First-principles data

Task: estimate the PET-OMat-S (machine-learned potential) result for La₂Ag₄Al₃Si (P-4m2) (remark: without LO-TO splitting).
Answer: highest Γ-point phonon frequency 279 cm⁻¹

Q: What does GGA-PBEsol give for ZrFeRhGa (F-43m) (remark: without LO-TO splitting)?
A: The highest Γ-point phonon frequency is 229 cm⁻¹.